PBEsol gives the Mn-Au-Ag compound MnAu2Ag6 (C2/m, #12) a minimum atomic pair distance r_min of 2.779 Å.

HSE06 gives thortveitite-type manganese(II) pyroarsenate (remark: not the ground state) a minimum atomic pair distance r_min of 1.670 Å.

r2SCAN gives the Nb-W-Mo compound NbW4Mo (C2/m, #12) a minimum atomic pair distance r_min of 2.744 Å.

PBEsol predicts that the nickel iron selenide NiFe2Se4 (C2/m, #12) has a minimum atomic pair distance r_min of 2.301 Å.

r2SCAN predicts that the yttrium zirconium nitride YZr5N6 (C2/m, #12) has a minimum atomic pair distance r_min of 2.266 Å.

HSE06 gives clinopyroxene ZnCaGe2O6 a minimum atomic pair distance r_min of 1.713 Å.

HSE06 gives the beryllium zinc telluride BeZnTe2 (Cm, #8) a minimum atomic pair distance r_min of 2.434 Å.

r2SCAN gives the Ca-Cu-Ga compound Ca2Cu2Ga (C2/c, #15) a minimum atomic pair distance r_min of 2.531 Å.